Computed values

N(CH3)2 adlayer on the Si-terminated (10-11) surface of hexagonal MoSi2, periodic surface cell of 1.07 square nanometres | r²SCAN+rVV10//rev-vdW-DF2 (remark: not checked against measurements) | coverage-dependent average formation energy per adsorbate, θ = 0.9 nm⁻², relative to CH4, NH3 and H2 in the gas phase: 0.92 eV | coverage-dependent average formation energy per adsorbate, θ = 1.9 nm⁻², relative to CH4, NH3 and H2 in the gas phase: 1.02 eV | coverage-dependent average formation energy per adsorbate, θ = 2.8 nm⁻², relative to CH4, NH3 and H2 in the gas phase: 1.15 eV